First-principles data

* HfZrS3Se [P3m1], Cl substituting for S (site 3 of 3), 1 in 12: PBE+D3(BJ) computed max. energy gap near E$_F$ 0.408 eV, computed highest occupied to lowest unoccupied eigenvalue gap 0.000 eV
* SnSiO4 [C2221], neutral Cu interstitial, 24-atom cell: PBEsol+D3(BJ) computed max. energy gap near E$_F$ 1.446 eV, computed highest occupied to lowest unoccupied eigenvalue gap 0.000 eV
* ZnS [Cm, No. 8]: HSE06@PBE computed max. energy gap near E$_F$ 3.441 eV, computed highest occupied to lowest unoccupied eigenvalue gap 3.441 eV [observed: ZnS (sphalerite, F-43m): band gap 3.6 eV]
* CuPt-ordered InGaP$_2$, under +1.5% of biaxial strain in the (0001) plane ({111} on the underlying cubic axes): r2SCAN+D3(BJ) computed max. energy gap near E$_F$ 0.817 eV, computed highest occupied to lowest unoccupied eigenvalue gap 0.817 eV [observed: unstrained Ga0.5In0.5P (CuPt-ordered, R3m): band gap 1.85 eV (298 K, ordered alloy, smallest gap observed)]
* Ag$_2$GaAlO$_4$ [P$\bar{3}$m1, No. 164]: DFT-PBE computed max. energy gap near E$_F$ 1.148 eV, computed highest occupied to lowest unoccupied eigenvalue gap 1.148 eV
* H$_4$MnO$_2$Cl$_2$ [C2/m, No. 12]: DFT-HSE06 (remark: not the ground state) computed max. energy gap near E$_F$ 5.059 eV, computed highest occupied to lowest unoccupied eigenvalue gap 5.059 eV, highest spin moment of any atom 4.593 μ_B
* GaP, substitutional Sn on the P site, 1 in 16: SCAN computed max. energy gap near E$_F$ 1.321 eV, computed highest occupied to lowest unoccupied eigenvalue gap 0.000 eV [observed: undoped GaP (sphalerite, F-43m): band gap 2.24 eV (298 K)]
* AlB$_5$N$_6$ [Cm, No. 8], substitutional Se on the N site (site 2 of 6), 1 in 18: HSE06@PBE computed max. energy gap near E$_F$ 1.656 eV, computed highest occupied to lowest unoccupied eigenvalue gap 1.656 eV, net spin magnetisation per cell 1 μ_B, highest spin moment of any atom 0.115 μ_B